crystal & symmetry & system & method & remark & result \\
\hline
rhombohedral ordered Ge$_{0.5}$Si$_{0.5}$C & R3m, #160 & +0.5% biaxial strain in the (11-20) plane & DFT (PBEsol) & - & strain energy per atom 0.836 meV per atom; half-trace of the in-plane stress tensor (compression negative) 2.509 GPa \\
cubic NaW$_2$O$_4$ & Fd$\bar{3}$m, #227 & - & MS2 & doubtful: the cells may be in different spin or electronic states, so their differences needn't come from the stated change & DOS near E$_F$ (about ±0.4 eV) 0.670 states/eV per atom \\